Calculated properties

| Formula | Case | Method | Remark | Removal energy (at the easiest site found, with any ligands taken from the surface) [eV] |
|---|---|---|---|---|
| initially clean amorphous InGaZnO4 with 1.7 O atoms per nm² each replaced by 2 F | removal of one surface atom as ZnF2(g), cell area 1.16 nm² | RPBE//r²SCAN+rVV10 | not checked against measurements; an upper bound; one patch of a glass that a learned potential made | 2.42 |